* rhombohedral Al4Hf3B2 (R32): RPA@r²SCAN (remark: doubtful: the cell and its end members may not have kept one structure) energy of mixing from HfB2 and HfAl2 in the P6/mmm structure 364.7 meV/atom